First-principles data

PBEsol on r2SCAN+rVV10 geometries predicts that a shorted capacitor of polar (Pca21) Hf0.5Zr0.5O2 (001) on Ti-ended TiN(111) and under Ta-ended TaN(111) (8 cation planes thick, ordered alloy, rock-salt TiN and rock-salt TaN strained to fit the film, abrupt single-domain model, polarization counted from cubic fluorite) (remark: not checked against measurements; an electrode reconstructed) has an average electron barrier of the two contacts, poled up minus poled down of 0.66 eV and an up-polarity energy with respect to down polarity of -0.42 J/m^2. TASK on r2SCAN+rVV10 geometries gives a shorted capacitor of polar (Pca21) Hf0.5Zr0.5O2 (001) between Mo(110) electrodes (8 cation planes thick, ordered alloy, bcc Mo strained to fit the film, abrupt single-domain model, polarization counted from cubic fluorite, with Pt in place of the metal of the electrode's first plane at its top interface) (remark: not checked against measurements; an electrode reconstructed) an average electron barrier of the two contacts, poled up minus poled down of 0.74 eV. RPBE on r2SCAN+rVV10 geometries gives a short-circuited Ru(0001)/Hf0.5Zr0.5O2(111)/Ru(0001) capacitor with a polar Pca2_1 film (6 cation planes thick, ordered alloy, hcp Ru strained to fit the film, abrupt single-domain model, polarization counted from cubic fluorite, with Sc in place of all the outermost cations and 1/2 O removed for each outermost cation at its top interface) (remark: not checked against measurements) an average electron barrier of the two contacts, poled up minus poled down of -0.10 eV and an up-polarity energy with respect to down polarity of -0.09 J/m^2. TASK on r2SCAN+rVV10 geometries gives a shorted capacitor of polar (Pca21) HfO2 (111) between Ru(0001) electrodes (6 cation planes thick, hcp Ru strained to fit the film, abrupt single-domain model, polarization counted from cubic fluorite, with 1/2 O added and 1/2 H added for each outermost cation at its top interface) (remark: not checked against measurements) an average electron barrier of the two contacts, poled up minus poled down of -0.19 eV. r2SCAN+rVV10 gives a shorted capacitor of wurtzite Al0.67Sc0.33N (0001) between Mo(110) electrodes (8 cation planes thick, ordered alloy with zigzag chains of the rarer cation, bcc Mo strained to fit the film, abrupt single-domain model, with Hf in place of all the outermost cations at its top interface) (remark: not checked against measurements) an average electron barrier of the two contacts, poled up minus poled down of -0.22 eV, an up-polarity energy with respect to down polarity of -1.28 J/m^2 and a V_top for equally stable P↑ and P↓ states (first order) of 0.59 V. LDA on r2SCAN+rVV10 geometries gives FE Hf0.5Zr0.5O2(111) (Pca2_1) between (111)-oriented rhodium plates with no voltage across them (6 cation planes thick, ordered alloy, fcc Rh strained to fit the film, abrupt single-domain model, polarization counted from cubic fluorite, with 1/2 N added for each outermost cation at its top interface) (remark: not checked against measurements) an average electron barrier of the two contacts, poled up minus poled down of -0.16 eV and an up-polarity energy with respect to down polarity of -0.26 J/m^2. LDA on r2SCAN+rVV10 geometries predicts that a shorted capacitor of wurtzite Al0.67Sc0.33N (0001) between Pt(111) electrodes (8 cation planes thick, ordered alloy with zigzag chains of the rarer cation, fcc Pt strained to fit the film, abrupt single-domain model, with Sc in place of all the outermost cations at its top interface) (remark: not checked against measurements; a band edge may be pinned at the Fermi level) has an average electron barrier of the two contacts, poled up minus poled down of 0.28 eV. RPBE on r2SCAN+rVV10 geometries gives a wurtzite AlN(0001) film sandwiched between two Pt(111) electrodes under short-circuit boundary conditions (8 cation planes thick, fcc Pt strained to fit the film, single domain, with 1/3 F added for each outermost cation at its top interface) (remark: not checked against measurements; an electrode reconstructed; an interface reacted) an average electron barrier of the two contacts, poled up minus poled down of -0.12 eV and an up-polarity energy with respect to down polarity of -0.08 J/m^2. TASK on r2SCAN+rVV10 geometries gives a shorted PbTiO3-based FeCAP (P4mm phase, (001) orientation) with Rh(001) electrodes (film 16 cation planes thick, bottom/top terminal layers TiO2/PbO, fcc Rh electrodes adopting the film's in-plane lattice parameter, abrupt, single-domain) (remark: not checked against measurements; carriers spilled into the film in r2SCAN+rVV10, so barriers and fields reflect a pinned band edge, not the interface) an average electron barrier of the two contacts, poled up minus poled down of 0.72 eV. r2SCAN+rVV10 predicts that a shorted capacitor of wurtzite Al0.67Sc0.33N (0001) on Mo(110) and under Al(111) (8 cation planes thick, ordered alloy with zigzag chains of the rarer cation, bcc Mo and fcc Al strained to fit the film, abrupt single-domain model) (remark: not checked against measurements; an electrode reconstructed) has an average electron barrier of the two contacts, poled up minus poled down of -0.17 eV, an up-polarity energy with respect to down polarity of 0.20 J/m^2 and a V_top for equally stable P↑ and P↓ states (first order) of -0.09 V. RPBE on r2SCAN+rVV10 geometries predicts that a shorted capacitor of wurtzite Al0.67Sc0.33N (0001) between W(110) electrodes (8 cation planes thick, ordered alloy with zigzag chains of the rarer cation, bcc W strained to fit the film, abrupt single-domain model, with 1/3 N removed for each outermost cation at its top interface) (remark: not checked against measurements) has an average electron barrier of the two contacts, poled up minus poled down of -0.16 eV and an up-polarity energy with respect to down polarity of 0.50 J/m^2.